Simulation summary

Task: estimate the SevenNet-l3i5 (machine-learned potential) result for tetragonal Ba2TiTaO6 (P4/mmm, no. 123).
Answer: isotropic shear modulus μ (Hill approximation) 88.54 GPa, modulus of elasticity (Hill average) 222.6 GPa, single-crystal elastic constant C11 297.7 GPa, single-crystal elastic constant C12 99.74 GPa, single-crystal elastic constant C13 87.94 GPa and single-crystal elastic constant C33 238.6 GPa

Task: estimate the PET-OMAD-S (machine-learned potential) result for orthorhombic CuGaAsCl (I212121, no. 24).
Answer: isotropic shear modulus μ (Hill approximation) 20.51 GPa and modulus of elasticity (Hill average) 53.82 GPa

Q: What does SevenNet-l3i5 (machine-learned potential) give for monoclinic Ir2PtRuSi4 (Pm, no. 6)?
A: The isotropic shear modulus μ (Hill approximation) is 57.67 GPa and the modulus of elasticity (Hill average) is 157.6 GPa.

Q: What does PET-OMat-S (machine-learned potential) give for hexagonal HfWN2 (P-6m2, no. 187)?
A: The isotropic shear modulus μ (Hill approximation) is 190.1 GPa, the modulus of elasticity (Hill average) is 472.6 GPa, the single-crystal elastic constant C11 is 561.0 GPa, the single-crystal elastic constant C12 is 146.6 GPa, the single-crystal elastic constant C13 is 185.5 GPa and the single-crystal elastic constant C33 is 608.5 GPa.